Q: What does r²SCAN give for bismuth phosphide (BiP) [Cmc2$_1$]?
A: The magnetic moment per atom is 0.00 Bohr magnetons per atom.

Q: What does GGA-PBEsol give for Pt$_3$Hg$_2$Tl [P6/mmm]?
A: The E$_f$ is -0.14 eV per atom.